Simulation summary

| Crystal | Space group | Method | Refractive index | Birefringence |
|---|---|---|---|---|
| TiSrN2 | P4/nmm | r2SCAN, of the electrons alone, at long wavelengths | 2.692 | 0.176 |